Task: estimate the DFT-PBEsol result for PbGe₂Te₃ (Cm) ((001)-plane biaxial strain: -2%).
Answer: energy relative to the unstrained cell 3.152 meV/atom and mean in-plane stress, positive in tension -0.926 GPa

Q: What does TASK give for A-type gadolinium(III) oxide (shear strain of +3.38% between the [1-100] and [0001] directions)?
A: The theoretical band gap is 5.0 eV.
In experiments on unstrained Gd2O3 (Ia-3), the band gap is 5.3 eV (approximate).

Task: estimate the PBEsol+DMFT result for D022 VPt3 (I4/mmm) (+0.75% uniaxial strain along [110]).
Answer: largest lasting moment of a d shell in the paramagnet 0.668 μB, largest instantaneous moment of a d shell 1.980 μB and mass enhancement of the quasiparticles 1.399

Task: estimate the SevenNet-l3i5 (machine-learned potential) result for Cs2WO2S2 (C2/c).
Answer: elastic Debye temperature 91.39 K